We ran GGA-PBE on a neutral N vacancy (next to 6 In) in NbIn3N4 (space group Pm-3m) (32-atom cell, from the pure elements) (remark: doubtful: it includes the strain energy of another functional's geometry) and found that its formation energy is -0.63 eV. When a neutral indium vacancy (V$_\text{In}$) (next to 3 As and 1 Sb) in In$_4$PAs$_2$Sb (space group Pm, No. 6) (32-atom cell, from the pure elements) is calculated with GGA-PBEsol (remark: doubtful), the formation energy is 1.93 eV. When a neutral titanium antisite on the niobium site (Ti$_\text{Nb}$) in TiNbO$_4$ (space group P$\bar{4}$2$_1$m, No. 113) (24-atom cell, from the pure elements) is calculated with RPBE (remark: doubtful: it includes the strain energy of another functional's geometry), the formation energy is -1.72 eV. When a neutral silicon vacancy (V$_\text{Si}$) (site 2 of 2) in HfZrSi$_2$O$_8$ (space group I$\bar{4}$m2, No. 119) (36-atom cell, from the pure elements) is calculated with SevenNet-0 (machine-learned potential), the formation energy is 14.12 eV. We ran r2SCAN meta-GGA on a neutral silver vacancy (V$_\text{Ag}$) in Ta$_2$AgAl$_5$ (space group P4/mmm, No. 123) (32-atom cell, from the pure elements) and found that its formation energy is 0.66 eV. We ran PET-OMat-S (machine-learned potential) on a neutral palladium antisite on the tantalum site (Pd$_\text{Ta}$) in Ta$_2$PdS$_6$ (space group C2/m, No. 12) (27-atom cell, from the pure elements) (remark: doubtful: it includes the strain energy of another functional's geometry) and found that its formation energy is 4.28 eV. When a neutral tungsten antisite on the hafnium site (W$_\text{Hf}$) (3-fold site) in Hf$_2$W$_2$AlC$_3$ (space group P$\bar{3}$m1, No. 164) (48-atom cell, from the pure elements) is calculated with SevenNet-0 (machine-learned potential), the formation energy is 1.03 eV. We ran DFT-LDA on a neutral niobium antisite on the tungsten site (Nb$_\text{W}$) in NbWSe$_4$ (space group P$\bar{6}$m2, No. 187) (24-atom cell, from the pure elements) (remark: doubtful: it includes the strain energy of another functional's geometry) and found that its formation energy is -0.93 eV. When a neutral copper vacancy (V$_\text{Cu}$) (site 1 of 2) in Cu$_4$InGa$_3$O$_8$ (space group P2/m, No. 10) (32-atom cell, from the pure elements) is calculated with r2SCAN+D3(BJ)-ATM, the formation energy is 1.26 eV. When neutral interstitial hydrogen (H$_\text{i}$) in PtSSe (space group P$\bar{3}$m1, No. 164) (24-atom cell, from the pure elements) is calculated with PET-OMAD-S (machine-learned potential) (remark: doubtful: it includes the strain energy of another functional's geometry), the formation energy is 0.50 eV. We ran GGA-PBE on a neutral selenium vacancy (V$_\text{Se}$) in a sheet of NbSe$_2$ (36-atom cell, Se-rich) (remark: doubtful: it includes the strain energy of another functional's geometry) and found that its formation energy is 1.82 eV. When neutral interstitial carbon (C$_\text{i}$) in Li (space group Fm$\bar{3}$m, No. 225) (36-atom cell, from the pure elements) is calculated with PET-MAD-S 1.6 (machine-learned potential), the formation energy is 1.73 eV.